Computed values

Within r²SCAN, Cu2HfSeS2 in C2/m, #12 is found to have a B0 of 60 GPa.
MgNbNi2Sn2 in R3m, #160 was studied in r²SCAN, where its B0 equals 114 GPa.
Within r²SCAN, LaSc5Al4 in P4/mmm, #123 is found to have a B0 of 63 GPa.
Within r²SCAN, SrY2Zn6 in P6/mmm is found to have a B0 of 59 GPa.
Ba2SnAs2 in P21/c, #14 was studied in r2SCAN+rVV10, where its B0 equals 36 GPa.
Within r²SCAN, TiFe4Ga3 in Pmmm, #47 is found to have a B0 of 128 GPa.
Within r²SCAN, LiNdTiO4 in P4/nmm, #129 is found to have a B0 of 135 GPa.
Ni2BiTe in P-6m2, #187 was studied in r²SCAN, where its B0 equals 105 GPa.